Computed values

When bis(ethylcyclopentadienyl)ruthenium adsorbed on a full inhibitor layer of 2,2,6,6-tetramethyl-3,5-heptanedione (enol) (bound by Hthd + NH2* → C11H19O2* + NH3; 1.7 per nm²) on amorphous Si3N4 with 4.3 NH2 and 4.3 NH per nm² (1.16 nm² cell, gas at 10 Pa) is calculated with transition-state theory on HSE06-D3(BJ)//r2SCAN+rVV10 (remark: not checked against measurements; one patch of a glass that a learned potential made; the slab has a lower form; with estimated vibrations), the log₁₀ of the equilibrium fractional surface coverage of the undissociated molecule at 250 °C, reactions excluded is -7.5.
We ran PBEsol on the band of the rock of CH3 bonded to N (mixed with the rock of CH3 bonded to C; the lower in wavenumber of 2 such; 4 modes per cell) at the reacting site before the step O-H* + O-Hf(NEtMe)3* → (O)2Hf(NEtMe)2* + HNEtMe (earlier: Hf(NEtMe)4 binds at O-H and loses NEtMe as HNEtMe) on amorphous SiO2 with 4.1 OH/nm² (cell area 1.5 nm²) (remark: not checked against measurements; one small patch, and a learned potential made the glass) and found that its per-cell infrared absorption intensity for light polarized normal to the surface is 3.7 km/mol.
When a peroxo species hosting self-trapped holes (charge state +2) in the amorphous phase of InGaZnO4 (on atoms within a few Å of an O site at the top of the valence band, originally bonded to Zn at 1.95 Å, Ga at 1.95 Å, Zn at 2.00 Å, In at 2.17 Å) is calculated with r2SCAN (remark: a learned potential made the glass; not checked against measurements, and a related check on crystals missed; one site in one model; the holes would rather be in the valence band), the (+2/0) thermodynamic transition level below the conduction band edge is 1.64 eV and the (+2/0) thermodynamic transition level above the valence band edge is -0.40 eV.
We ran PBE0-D3(BJ)//ωB97X-D3(BJ) on the gas-phase dissociative ionization e⁻ + GeMe(SiH3) → GeMe + SiH3⁺ + 2 e⁻ (remark: not checked against measurements) and found that its 0 K thermochemical threshold energy is 10.59 eV.
We ran r2SCAN on a beryllium dopant on a carbon site in 4H-SiC (P63mc, no. 186) (quasi-cubic C site, spin moment 0 μB in charge state +4 and 1 μB in charge state +3) (remark: it has rearranged away from the named sites; an unsure charge correction; such values missed their lab check) and found that its free-to-bound emission linewidth at 0 K (electron capture in charge state +4) is 0.34 eV.
When solid W(C4H6F3O)4O (C4H6F3O has SMILES CC(C)([O-])C(F)(F)F) (C2/c phase, molecular solid, 2 formula units in each primitive cell) is calculated with r2SCAN-D4//rev-vdW-DF2 (remark: the same calculation in rev-vdW-DF2 missed its lab check on differences between like compounds; melting and decomposition are ignored; this method overstates metal-organics' vapor pressures, on average over tenfold; a very soft mode may overstate the entropy and pressure), the common logarithm of the equilibrium vapor pressure in Pa at 25 °C is -2.1, the common logarithm of the equilibrium vapor pressure in Pa at 100 °C is 1.8, the common logarithm of the equilibrium vapor pressure in Pa at 150 °C is 3.6, the common logarithm of the equilibrium vapor pressure in Pa at 200 °C is 5.0 and the temperature giving 1 Torr saturation vapor pressure over the solid is 381 K.
When Mg2Pb (Pnma, no. 62) (r2SCAN-relaxed structure, b < a < c) is calculated with r2SCAN + Boltzmann transport with a constant mean free path (remark: this method missed its lab check; the bands' parts of the mean Hall coefficient nearly cancel, so unequal scattering could change even its sign), the apparent carrier density 1/(e·abs(⟨RH⟩)) at 295 K is 1.54 ×10²² cm⁻³ and the μH/λ at 295 K (mean free path λ in nm) is 1.39 cm²/(V s).
When Cl transfer from TiCpCl3* to AlCl3* giving TiCpCl2* and AlCl4* on Al-terminated γ-TiAl(110) is calculated with rev-vdW-DF2 (remark: this method missed its lab check; DFT didn't follow the whole path; further bonds break past the saddle), the activation barrier with respect to the separately adsorbed reactants is 0.18 eV.
We ran r2SCAN+rVV10 on the etch step *Ag + *Cl → AgCl(g) (the Ag is an adatom, and takes Cl from the terrace) on Ag(111) with a terrace Cl density of 0.9 per nm² (1.15 nm² surface cell) (remark: not checked against measurements) and found that its reaction energy to the separated products is 2.46 eV, its reaction energy with the adsorbed products as the final state is 0.02 eV and its energy to desorb the gaseous product is 2.44 eV.
We ran HSE06 on interstitial hydrogen in amorphous indium gallium zinc oxide (In:Ga:Zn = 5:1:3) (N = 168 atoms, sample 3, EF − E_CBM = 0, with respect to ½H2) (remark: a learned potential made the glass; the activation energy is too high, to judge by measurements) and found that its E_f + Em (lowest formation energy, long-range migration barrier), q = +1 is 0.01 eV.
When Cu on Zn's site next to Si on Zn's site in wurtzite ZnO (P63mc) (charge +1) is calculated with r2SCAN (remark: such values missed their lab check), the initial-state chemical shift of the oxygen 1s binding energy, referenced to the perfect lattice, for the atom with the higher value of 2 distinct kinds lying 3.4 Å from the centre of the defect is 1.29 eV.
When the beryllium–silicon neutral-atom pair in isolation (CM-frame energies, classical scattering off the repulsive wall of the lowest electronic state found) is calculated with scalar-relativistic r2SCAN (remark: not checked against measurements), the transport cross section at 100 eV is 1.58 Å², the transport cross section at 300 eV is 0.756 Å², the transport cross section at 1000 eV is 0.285 Å² and the transport cross section at 3000 eV is 0.0900 Å².
We ran r2SCAN on cleavage through a sheet of interstitial C in the (0001) plane of Ru (P63/mmc) (3.95 C per nm² or 1 per 4 primitive cells of the plane, neutral cell, cut between atomic planes 2.13 Å apart) and found that its rigid decohesion energy at an opening of 2.2 Å is 5.102 J m⁻² and its ideal work of separation (rigid, fully separated) is 5.427 J m⁻².
We ran r2SCAN+rVV10 on Al0.75Sc0.25N:Y (12.5 cat%), layered hexagonal structure with the layers fixed flat (σ = 0, single SQS configuration, Al30Sc12Y6N48) (remark: not checked against measurements) and found that its lattice constant a is 3.484 Å and its unit-cell parameter c is 4.379 Å.
We ran HSE06 on Li on Al's site in wurtzite AlN (P63mc) (in its lowest form at each charge) (remark: not checked against measurements) and found that its variation in defect formation energy with Fermi level at the top of the valence band, charge state -2, isotropic volume change of -1.5% is 73 meV, its variation in defect formation energy with Fermi level at the top of the valence band, charge state -2, isotropic volume change of +1.5% is -82 meV, its formation energy at -2% (001) biaxial strain relative to the unstrained crystal, charge state -2, Fermi level at the valence band maximum is 538 meV, its formation energy at +2% (001) biaxial strain relative to the unstrained crystal, charge state -2, Fermi level at the valence band maximum is -633 meV, its formation energy at -1% strain under [100] uniaxial stress relative to the unstrained crystal, charge state -2, energetically most favourable orientation, Fermi level at the valence band maximum is 108 meV and its formation energy at +1% strain under [100] uniaxial stress relative to the unstrained crystal, charge state -2, energetically most favourable orientation, Fermi level at the valence band maximum is -114 meV.
When CCHC adsorbed on Rh(111) with a precoverage of 4.0 CH3C nm⁻² (surface cell area 1.01 nm²) is calculated with r2SCAN+rVV10//rev-vdW-DF2 (remark: the same calculation in rev-vdW-DF2 missed its lab check on clean surfaces; the slab's lower magnetic state isn't used), the ΔEf [CH4(g)/H2(g) reference] is 4.25 eV and the shift in adsorption energy vs. the clean surface (positive if weaker) is 0.10 eV.
When SiF3N(CH3)2(a) → SiF2N(CH3)2(a) + F(a) on NiSi(111)-Ni/Si is calculated with harmonic transition-state theory on r2SCAN+rVV10//rev-vdW-DF2 (remark: the same calculation in rev-vdW-DF2 missed its lab check on barriers; the saddle is mainly another motion than the bond's breaking), the log10 kf(200 °C) in s⁻¹ is 6.0, the log10 kf(300 °C) in s⁻¹ is 7.0, the log10 kf(400 °C) in s⁻¹ is 7.7, the 300 °C reverse rate constant per site at unit coverages, log10(k/s⁻¹) is -4.7 and the base-10 logarithm of the reactive sticking coefficient at 300 °C is -3.9.
We ran LAK ΔSCF on r2SCAN geometries on an N atom (bonded to 1 N at 1.35 Å and 3 Ti at 2.01 to 2.06 Å; 2.7 Å from the defect's centre; in the electrode's outer plane) at interstitial O (2.4 Å into the electrode from the electrode's outer plane) in a stack of monoclinic ZrO2(010) sandwiched between TiN(001) electrodes with an excess of 5.5 O atoms/nm² (remark: atoms' shifts narrowly missed their lab check; one small model of the interface; includes a wider rearrangement of the stack; atoms move off their sites) and found that its EB(N 1s) relative to EF, calibrated to one measured peak is 397.34 eV and its N 1s core-level shift relative to the mean binding energy inside the defect-free electrode is 0.22 eV.
When aqueous [Ru(HO2)2(OH)2(H2O)2] (octahedral, triplet, ligand bound by 2 O, protonated at O ×2; ligand, in any protonation state: peroxide) is calculated with B3LYP-D4/C-PCM with no outer waters, the Ru–O(ligand) bond length is 1.929 Å, the Ru–OH distance is 1.947 Å, the shortest Ru–O(aqua) bond length is 2.161 Å and the longest Ru–O(H2O) bond is 2.166 Å.
We ran HSE06 (relaxed in HSE06) on interstitial hydrogen in amorphous indium gallium zinc oxide (In:Ga:Zn = 1:3:6) (154-atom cell, configuration 2) (remark: a learned potential made the glass; the activation energy is too high, to judge by measurements) and found that its minimax barrier for long-range diffusion starting at the lowest-energy site, charge state +1 is 1.30 eV.
When the etch step (*Ge)SiCl3 → *GeCl + SiCl2(g) (SiCl2 leaving; once the site has reacted with 2 HCl) on Si0.5Ge0.5(100)-(2×1), with one Cl on each dimer atom (at the Si that starts bonded to Cl at 2.03, Cl at 2.03, Cl at 2.04 and Ge at 2.43 Å, whose 2.03 Å bond breaks, whose 2.43 Å bond breaks, 1.22 nm² cell) is calculated with HSE06-D3(BJ)//r2SCAN+rVV10 (remark: r2SCAN+rVV10 missed its lab check on desorption; includes the strain of a crowded layer; may include the relief of strain in an etched pit; one random arrangement of the alloy), the reaction energy to separated products is 2.02 eV and the E_des of the gaseous product is 0.54 eV.
We ran ωB97X-D3(BJ) on gaseous Ga(NCO)2⁺ (singlet, cation of: bis(isocyanato)gallium) and found that its Hirshfeld charge on Ga is 1.06 e and its Hirshfeld charge on each isocyanato ligand is -0.03 e.
When anatase TiO2 with 1 Al for Ti and 1 interstitial H in 8 formula units (lowest arrangement found, stress-free, space group P1) is calculated with r2SCAN+rVV10 (remark: not checked against measurements), the Al effective coordination number is 6, the maximum deviation of aluminum from its ideal crystallographic position is 0.03 Å, the maximum deviation of oxygen from its ideal crystallographic position is 0.36 Å, the mean distance between hydrogen and its coordinating neighbours is 0.976 Å, the minimum H bond distance d_min is 0.976 Å and the H effective coordination number is 1.
When H_i point defect near the interface of a-ZrO2 on a-Al2O3 (d = 0.6 Å from interface 1 into a-Al2O3, bonding: 1 O (q = +1), 2 Zr (q = -1)) is calculated with HSE06 (remark: one site in one model; this method missed its lab check; includes rebonding), the ΔQ (+1/-1) is 8.5 amu^½ Å.